DFT results

| crystal | space group | case | theory | remark | result |
|---|---|---|---|---|---|
| Ca3AlO4F | I4/mcm | - | r2SCAN+D3(BJ)-ATM | - | volume 12 A^3/atom |
| ordered Mo0.25W0.75 | Immm, orthorhombic | - | r2SCAN | without LO-TO splitting | highest optical phonon frequency at Γ 257 cm⁻¹ |
| TiNbRu2 | P4/mmm | +2.4% shear strain between [100] and [001] | HSE06 | - | electronic density of states near the Fermi level (within about 0.2 eV) 0.534 states/eV per atom; average v_F 4.825 10⁵ m/s; strain-induced change in total energy 2.717 meV per atom; τ_shear 2.426 GPa |
| Rb2CdSnCl6 | R-3, rhombohedral | - | LDA | - | conduction-band effective mass 0.39 m_e |
| SrGaPO | P3m1, trigonal | - | MACE-MPA-0 (machine-learned potential) | - | lowest optical phonon frequency at Γ (imaginary shown as negative) 93.06 cm⁻¹ |
| CsCdAs | P4/nmm | - | r2SCAN | - | conduction-band effective mass 0.23 m_e |
| Hf6PtAl2 | P-62m, hexagonal | - | r2SCAN | - | heat of formation -0.5 eV per atom |
| Ti3VC2N2 | P4mm, tetragonal | - | PBEsol | - | electronic density of states near the Fermi level (within about 0.2 eV) 0.383 states/eV per atom; isotropic shear modulus μ (Hill approximation) 207.7 GPa; polycrystalline Young's modulus (Hill) 504.4 GPa; C11 576.3 GPa; C12 206.0 GPa; C13 119.4 GPa |